First-principles data

DFT (PBEsol) gives HfZrTi6N8 (Fmmm) (+4.5% shear strain between [100] and [010]) a density of electronic states g(E) within roughly 0.4 eV on either side of the Fermi level of 0.395 states/eV per atom, an E(ε) − E(0) of 10.03 meV atom⁻¹ and a tangential stress of 7.142 GPa.
DFT (PBEsol) predicts that Cd1 Mg1 N1 Sc1 (#10) has a density of electronic states g(E) within roughly 0.4 eV on either side of the Fermi level of 0.724 states/eV per atom.
SCAN gives Ge4 Hf1 Ta6 Zr1 (#38) a density of electronic states g(E) within roughly 0.4 eV on either side of the Fermi level of 0.364 states/eV per atom.
rev-vdW-DF2 predicts that pyrite-type PtSb2 (Pa-3) has a density of electronic states g(E) within roughly 0.4 eV on either side of the Fermi level of 0.210 states/eV per atom.
DFT (PBEsol) predicts that Cu1 Ni5 Sb2 (#160) (R3m order with 75% unlike pairs) has a density of electronic states g(E) within roughly 0.4 eV on either side of the Fermi level of 0.692 states/eV per atom and an energy relative to the R-3m ordering with 100% unlike pairs of 60.39 meV atom⁻¹.
TM gives Rh2 Si2 U1 (#69) a density of electronic states g(E) within roughly 0.4 eV on either side of the Fermi level of 0.928 states/eV per atom and a max. atomic spin moment ms of 1.925 μ_B. Experimentally, Rh2 Si2 U1 (ThCr2Si2 type, I4/mmm) has an ordered moment of 2 μB (for U).
r2SCAN+rVV10 predicts that Fe2 Ge1 Mn1 Si1 (#6) has a density of electronic states g(E) within roughly 0.4 eV on either side of the Fermi level of 0.592 states/eV per atom, a spin polarisation of the electronic states near the Fermi level of -30.23 % and a max. atomic spin moment ms of 3.404 μ_B.
DFT (PBEsol) gives As3 La5 (#193) (on the lattice of La5Sb3) a density of electronic states g(E) within roughly 0.4 eV on either side of the Fermi level of 1.069 states/eV per atom.